Computed values

Compound  Case  Functional  Remark  Result
(2×1) Si(100) with one hydrogen atom chemisorbed on each atom of the surface dimers  etch step H2O2(g) → H2O (near the surface, with no covalent bond to it) + O (on the site's neighbour Si and a further Si), with the surface's Si-Si parted (the first reaction of H2O2 near the Si-Si back bond of (*Si)2(*SiH)SiH; biaxially strained by +2%), 1.23 nm² cell  transition-state theory on rev-vdW-DF2//r2SCAN+rVV10  r2SCAN+rVV10 missed its lab check on barriers; another bond may react more easily  log₁₀ of the barrier-crossing rate (s⁻¹ per free site) from the gas phase at 25 °C and 1 Torr -1.5; log₁₀ of the barrier-crossing rate (s⁻¹ per free site) from the gas phase at 250 °C and 1 Torr 0.1; log₁₀ of the barrier-crossing rate (s⁻¹ per free site) from the gas phase at 600 °C and 1 Torr 1.2; log10 of the forward rate constant (s⁻¹) at 25 °C, starting from the adsorbed reactant 3.7; log10 of the forward rate constant (s⁻¹) at 250 °C, starting from the adsorbed reactant 7.1; log10 of the forward rate constant (s⁻¹) at 600 °C, starting from the adsorbed reactant 8.9
Si0.5Ge0.5(100)-(2×1), with one H on each dimer atom  etch step Cl2(g) → Cl (on a further Ge) + Cl (on a further Si), with the surface's Ge-Si parted (the first reaction of Cl2 near the Si-Ge dimer bond of (*GeH)(*Si)2SiH), at a site with one Si that starts bonded to H at 1.49, Si at 2.35, Si at 2.36 and Ge at 2.46 Å, 1.22 nm² cell  transition-state theory on HSE06-D3(BJ)//r2SCAN+rVV10  r2SCAN+rVV10 missed its lab check on barriers; a lower path may exist; another bond may react more easily; one random arrangement of the alloy  log₁₀ of the barrier-crossing rate (s⁻¹ per free site) from the gas phase at 25 °C and 1 Torr -3.1; log₁₀ of the barrier-crossing rate (s⁻¹ per free site) from the gas phase at 250 °C and 1 Torr -0.8; log₁₀ of the barrier-crossing rate (s⁻¹ per free site) from the gas phase at 600 °C and 1 Torr 0.6; log10 of the forward rate constant (s⁻¹) at 25 °C, starting from the adsorbed reactant 2.9; log10 of the forward rate constant (s⁻¹) at 250 °C, starting from the adsorbed reactant 6.7; log10 of the forward rate constant (s⁻¹) at 600 °C, starting from the adsorbed reactant 8.7
amorphous SiO<sub>2</sub> with a free OH coverage of 1.4 per nm²  ligand transfer O* + SiF4 → O-SiF3* + F*, which hands F to a top Si atom (originally bonded to 4 O), 1.45 nm² cell  transition-state theory on ωB97M-V//r2SCAN+rVV10  not checked against measurements; one patch of a glass that a learned potential made; the site is in a strained three-membered ring; the surface is metastable, as it has a lower form  log10 r (r in s⁻¹ per free site) from the gas phase at 1 Torr, 150 °C -5.5; log10 r (r in s⁻¹ per free site) from the gas phase at 1 Torr, 250 °C -4.3; log10 r (r in s⁻¹ per free site) from the gas phase at 1 Torr, 350 °C -3.4; base-10 logarithm of the forward rate constant in s⁻¹ at 150 °C, with the adsorbed state as the initial state -0.1; base-10 logarithm of the forward rate constant in s⁻¹ at 250 °C, with the adsorbed state as the initial state 2.1; base-10 logarithm of the forward rate constant in s⁻¹ at 350 °C, with the adsorbed state as the initial state 3.6
hydroxylated wurtzite ZnO(0001) with 5.6 bridging OH/nm²  reaction O-InMe(dmp)* + H2O → O-In(OH)(dmp)* + CH4 (co-reactant's ligand exchange; following O-H* + InMe2(dmp) → O-InMe(dmp)* + CH4; the grafted In is bonded to one O and one OH of the surface; dmp = 3-dimethylaminopropyl), 1.08 nm² cell  transition-state theory on RPBE//r2SCAN+rVV10  r2SCAN+rVV10 missed its lab check on barriers; a higher saddle may lie on the way; other bonds change too; the polar slab has an unscreened field; the reference surface relaxed to a lower form  log10 r (r in s⁻¹ per free site), from the gas phase at 1 Torr and 200 °C -3.5; log10 r (r in s⁻¹ per free site), from the gas phase at 1 Torr and 300 °C -2.5; log10 r (r in s⁻¹ per free site), from the gas phase at 1 Torr and 400 °C -1.8; base-10 logarithm of the rate constant (s⁻¹) at 100 °C, with the adsorbed state as the initial state 2.2; base-10 logarithm of the rate constant (s⁻¹) at 200 °C, with the adsorbed state as the initial state 4.7; base-10 logarithm of the rate constant (s⁻¹) at 300 °C, with the adsorbed state as the initial state 6.3
β-Si3N4(10-10) with 4.5 NH2 and 4.5 NH per nm²  etch step (*N)3Si(NH2) + HCl(g) → (*N)2SiCl(NH2) + *NH (HCl breaking the Si-N back bond), 1.32 nm² cell  transition-state theory on rev-vdW-DF2//r2SCAN+rVV10  r2SCAN+rVV10 missed its lab check on barriers; a higher saddle may lie on the way; the saddle covers only a later part of the step  log₁₀ of the barrier-crossing rate (s⁻¹ per free site) from the gas phase at 600 °C and 1 Torr -2.5